Task: estimate the HSE06 ΔSCF on r²SCAN+rVV10 geometries result for a surface Hf atom (bonded to 6 O, and to N of the adsorbate; 1.1 Å below the adsorbate-free surface's top heavy atom) beside intact adsorbed aniline on HfO2(001) (monoclinic, hydroxylated, bridging OH at 7.6 nm⁻²) (adsorbed at a surface density of 0.95 × 10¹⁴ per cm²) (remark: its lab check passed, but had no case like this; its calibration, in a metal, may not carry over; less sure for a transition metal in a compound).
Answer: core-level Hf 4f7/2 binding energy (from the vacuum level of the adsorbate-free surface, calibrated to one measured line) 21.26 eV